Calculated properties

We ran LDA on Ti3Ag [Imm2] and found that its mean density of states in a window of roughly ±0.4 eV centred on EF is 1.415 states/eV per atom.
When the (010) surface of Ga3AlAs4 [Cm] (8.2 Å film) is calculated with PBE, the surface energy is 0.6 J m⁻².